Calculated properties

crystal & space group & theory & birefringence magnitude & optical index n & expt. \\
\hline
zinc metasilicate ilmenite & - & r2SCAN, of the electrons alone, at long wavelengths & 0.023 & 1.879 & ZnSiO3 (amorphous): refractive index = 1.65 (at 589 nm) \\
trigonal SrMg$_{2}$Sb$_{2}$ & No. 164 & r2SCAN, of the electrons alone, at long wavelengths & 0.011 & 2.912 & - \\
LaTiTaO6 & Cm & r2SCAN, of the electrons alone, at long wavelengths & 0.142 & 2.101 & - \\
orthorhombic Sc(CN$_{2}$)F & No. 38 & HSE06, of the electrons alone, at long wavelengths & 0.763 & 1.935 & - \\
CsKTeS2 & Cmc21 & r2SCAN, of the electrons alone, at long wavelengths & 0.590 & 2.248 & - \\
delafossite CuInO2 & R-3m & HSE06, of the electrons alone, at long wavelengths & 0.171 & 2.084 & - \\
monoclinic K$_{2}$(ClF$_{4}$)(HF$_{2}$) & No. 12 & HSE06, of the electrons alone, at long wavelengths & 0.162 & 1.379 & - \\
potassium tetrasilicate wadeite & - & r2SCAN, of the electrons alone, at long wavelengths & 0.010 & 1.620 & K2Si4O9 (amorphous): refractive index = 1.495 (at 589 nm) \\